Calculated properties

When a random distribution of Si on the Al sublattice of AlRu (Pm$\bar{3}$m) (Al-site fraction 12%, overall site fraction 6.1/100) is calculated with LDA on PBEsol geometries, the DOS at E$_F$ is 0.73 states/(eV atom).
When randomly placed Mo atoms on Ru sites in Ru (P63/mmc) (12.0 per 100 lattice sites) is calculated with LDA on PBEsol geometries, the DOS at E$_F$ is 0.77 states/(eV atom).